DFT results

Q: What does DFT-PBEsol give for perovskite SrTiO3 with 1 La_Sr and 1 Na_Sr substitutions in 4 formula units (lowest arrangement found, stress-free, space group P1, pseudocubic axes a ≤ b ≤ c, single domain at 0 K and fixed strain) (remark: the same calculation in r2SCAN+rVV10 missed its lab check; a very soft mode makes the permittivity uncertain along one axis; functionals disagree over twofold along one direction; functionals disagree on how polar it is; the soft mode is very sensitive to the pseudopotentials; the cell is polar, so this may be a frozen ferroelectric's response; omits the quantum motion that keeps real SrTiO3 non-polar)?
A: The mean static permittivity is 510, the static permittivity along a is 235, the static permittivity along b is 1040 and the static permittivity along c is 251.